Calculated properties

dicopper tin trisulfide (Cu2SnS3) (Cc), conduction-band electrons
functional: r2SCAN + SOC
remark: The undoped crystal's own electrons and holes change the coefficient by 10 μV/K or more up to 10¹⁸ per cm³ at 300 K, up to 10¹⁹ at 600 K and up to 10²⁰ at 900 K, and the second set's often at heavier doping and lower temperature too. Those values hang on the gap, and on giving electrons and holes the same relaxation time. r2SCAN usually makes a gap too narrow. HSE06 gives these bands a gap of 0.57 eV
Seebeck coefficient α for a doping density of 1e+18/cm³ at 600 K: -23 uV/K
Seebeck coefficient α for a doping density of 1e+19/cm³ at 600 K: -55 uV/K
Seebeck coefficient α for a doping density of 1e+20/cm³ at 600 K: -99 uV/K

La3Si3Cl2 (C2/m), conduction-band electrons
functional: HSE06 + SOC
Seebeck coefficient α for a doping density of 1e+18/cm³ at 600 K: -12 uV/K
Seebeck coefficient α for a doping density of 1e+19/cm³ at 600 K: -11 uV/K
Seebeck coefficient α for a doping density of 1e+20/cm³ at 600 K: -11 uV/K
Seebeck coefficient α for a doping density of 1e+21/cm³ at 600 K: -10 uV/K